r2SCAN+rVV10 predicts that polar orthorhombic (Pca21) Hf₀.₅Zr₀.₅O₂ with Al on 12.5% of the cation sites and Ta on 12.5% of the cation sites (stress-free, one quasi-random Hf12Zr12Al4Ta4O64 cell) has a cell volume normalized per cation site of 32.90 Å³ and an average anion off-centering along the polar direction, relative to the fluorite sites of 0.215 Å.

r2SCAN+rVV10 gives GaN (wurtzite), Zn content 16.7% and Nb content 8.33% of cation sites (stress-free, one quasi-random Ga36Zn8Nb4N48 cell, lowest unconstrained path found for polarization reversal in 48 formula units) a transition-state volume per cation of 23.70 Å³, a c/a ratio in the transition-state geometry of 1.625 and a calculated band gap E_g (at the transition state) of 1.11 eV.

r2SCAN+rVV10 predicts that vacancy-compensated La-doped Pca2₁ Hf₀.₅Zr₀.₅O₂, La on 6.25% of cation sites and vacancies on 1.56% of O sites ((001) film at -3% biaxial strain, one quasi-random Hf15Zr15La2O63 cell, lowest unconstrained path found for polarization reversal in 32 formula units) has a transition-state volume per cation of 32.79 Å³ and a calculated band gap E_g (at the transition state) of 4.16 eV.

r2SCAN+rVV10 gives polar orthorhombic HfO₂ doped with 6.25% Y (cation-site basis) with both compensating (1.56%) and uncompensated (1.56%) vacancies on the O sites (stress-free, one quasi-random Hf30Y2O62 cell, uniform polarization reversal with oxygen crossing the cation planes, through Pbcm) a transition-state volume per cation of 32.54 Å³ and a calculated band gap E_g (at the transition state) of 1.27 eV.